compound	system	method	offset ΔQ of the potential energy curve minima for charge states 0 and -1 [amu^½ Å]	peak atomic displacement for the 0/-1 charge-state pair [Å]
aluminum nitride	Al-site Zr, net magnetization 1 μB (q = 0), 2 μB (q = -1)	r²SCAN	1.67	0.15